| formula | space group | theory | L* | CIELAB a* | b* value | CIE 1976 a,b chroma |
|---|---|---|---|---|---|---|
| orthorhombic intermetallic Mg5AuIn2 | Pbam, No. 55 | r²SCAN | 93 | 0.00 | 0.00 | 0.00 |